Calculated properties

Within r²SCAN+rVV10, the (102) facet of ZnGa2SnAs4 (I-42m, No. 121) is found to have a surface formation energy of 0.84 J m⁻².

Within r²SCAN+U+rVV10, Mg2TiCl6 (Pnnm, No. 58) is found to have a maximum atomic magnetic moment μ_max of 1.56 μ_B, a saturation magnetisation μ_0M_s of 0.00 T and an energy advantage of parallel spin alignment over the best alternative arrangement of -1 meV per magnetic atom.

Within r²SCAN+rVV10, Zr2WSiS8 (P312, No. 149) is found to have a mean atomic volume of 21.4 Å³/atom.

chalcopyrite ZnGeAs2 was studied in r²SCAN, where its ε_elec from r2SCAN equals 13.58.

rhombohedral YOF (R-3m) was studied in r²SCAN, quasi-harmonic to first order, where its mean linear thermal expansion coefficient at 300 K from r2SCAN equals 11.7 ppm/°C, its r2SCAN average linear TEC in the range 300–1000 K equals 13.0 ppm/°C, its thermodynamic Gruneisen parameter γth at T = 300 K from the r2SCAN meta-GGA equals 1.91, its constant-volume thermal pressure coefficient at 300 K from the r2SCAN functional equals 4.97 MPa/K, its linear thermal expansion coefficient along the a axis at 300 K (r2SCAN) equals 9.6 ppm/°C and its linear thermal expansion coefficient along the b axis at 300 K (r2SCAN) equals 9.6 ppm/°C.

Cu2ZnBr4 (I-42m) was studied in DD-r²SCANH with spin-orbit coupling, where its calculated band gap equals 3.66 eV.

CaZrO2 (P6_3/mmc, No. 194) was studied in r²SCAN, at 300 K with vibrations, where its equilibrium volume at 300 K (r2SCAN + phonons) equals 12.71 Å³/atom.

Ir3Ga3Ge4 (Im-3m, No. 229) was studied in r²SCAN, where its second-highest principal plasma energy divided by the highest equals 1, its flat-surface solar absorptance equals 48 %, its visible light transmittance of a film 10 nm thick equals 45 %, its −ε′/ε″ (633 nm) equals 0.17, its reflectivity at 633 nm equals 46 % and its 633 nm reflectivity contrast between light polarizations equals 0 points.